Computed values

## B2 CoFe (space group Pm3̄m)
DFT-PBEsol results
total magnetic moment per atom: 2.25 μ_B/atom
observed: saturation moment per atom = 2.35 μB (CuZn type, 0 K, ordered state)

## MgCdCu2O4 (space group R3m)
DFT-PBEsol results
total magnetic moment per atom: 0.08 μ_B/atom

## orthorhombic CoFe₃B₄ (space group Imm2)
AM05 results
total magnetic moment per atom: 0.53 μ_B/atom

## CuClBr, atomically thin sheet, on the lattice of NiClBr
DFT-PBEsol results
total magnetic moment per atom: 0.32 μ_B/atom

## Pd5Ni2Cu3B2 (space group F-43m)
DFT-PBE results
total magnetic moment per atom: 0.04 μ_B/atom

## orthorhombic MnMoB₄ (space group Pmmm)
DFT-r2SCAN results
total magnetic moment per atom: 0.00 μ_B/atom

## orthorhombic RhMnSi (space group Pnma)
DFT-PBEsol results
total magnetic moment per atom: 1.11 μ_B/atom

## MnZnO3 (space group R32), +1.5% biaxial strain in the (0001) plane
DFT-r2SCAN results
total magnetic moment per atom: 0.00 μ_B/atom

## trigonal Nb₂ZnNi₃O₉ (space group P3c1)
PBE+U results
total magnetic moment per atom: 0.00 μ_B/atom

## trigonal ruthenium disulfide (space group P3̄m1)
DFT (LDA) results
total magnetic moment per atom: 0.00 μ_B/atom

## stannite-type CFTSe
DFT-PBE results
total magnetic moment per atom: 0.47 μ_B/atom

## orthorhombic ordered Ba₀.₅Ca₀.₅VO₃ (space group Cmcm)
PBE+U results
total magnetic moment per atom: 0.00 μ_B/atom

## rhombohedral FeBi₂ScO₆ (space group R3), +2.25% biaxial strain in the (0001) plane
DFT-HSE06 results
remark: not the ground state
total magnetic moment per atom: 0.50 μ_B/atom

## hexagonal NbFeAs₂Cl₂ (space group P6̄m2), spins alternating (0001) planes
DFT-PBEsol results
total magnetic moment per atom: 0.00 μ_B/atom

## orthorhombic PdCo₂ (space group Immm), +1.5% biaxial strain in the (001) plane
DFT-PBEsol results
total magnetic moment per atom: 1.27 μ_B/atom

## cubic cobalt (space group Fd3̄m)
DFT-PBEsol results
total magnetic moment per atom: 1.70 μ_B/atom
observed: Co (P63/mmc): saturation moment per atom = 1.72 μB (extrapolated to 0 K)